Compound  Case  Functional  Remark  Quadrupole interaction constant C_Q of the ⁷¹Ga nucleus [MHz]
amorphous-phase InGaZnO₄  Ga atom (bonded to 4 O at 1.82 to 1.87 Å) (the higher in coupling of 2 such), defect-free, quenched sample 7  r²SCAN with semicore states  such values missed their lab check; a learned potential made the glass; the sign means little, as η is near 1  16.6